We ran WC on SmSnO (No. 129) and found that its magnetic moment is 1.8 μB/atom.
We ran rigid-ion Morse (force field) on BaCa5O6 (C2/m) (+3% biaxial strain in the (001) plane, other dimensions held) and found that its energy relative to the unstrained cell is 17.18 meV/atom and its mean in-plane stress, positive in tension is 5.816 GPa.
We ran PET-OMAD-S (machine-learned potential) on LaSH (No. 187) and found that its shear modulus (Hill average) is 27.72 GPa, its Young's modulus (Hill average) is 72.65 GPa, its elastic constant C11 is 114.5 GPa, its elastic constant C12 is 58.88 GPa, its elastic constant C13 is 29.00 GPa and its elastic constant C33 is 115.1 GPa.
When Ti3B2O (C2/c) is calculated with r2SCAN-L (remark: doubtful: it includes the strain energy of another functional's geometry), the energy relative to the C2/m order is -16.67 meV/atom.
We ran DFT (r2SCAN) on Ir4Pt6Ni2CuAu3 (No. 1) and found that its density of states within about 0.4 eV of the Fermi level is 1.079 states/eV per atom.
When In2O3 (C2/m) (+3% biaxial strain in the (001) plane, other dimensions held) is calculated with DFT (r2SCAN), the energy relative to the unstrained cell is 18.23 meV/atom and the mean in-plane stress, positive in tension is 6.233 GPa.
When Zn3CdHgSeTe4 (No. 6) (-3% uniaxial strain along [010]) is calculated with hybrid DFT (HSE06), the theoretical smallest direct gap is 0.675 eV.
We ran DFT (r2SCAN) on ZrCo5 (No. 216) and found that its formation energy is -0.1 eV/atom.